Simulation summary

Compound	Space group	Method	Magnetization M [μB/atom]
Y3AlSi2	Pnma	DFT (r2SCAN)	0.1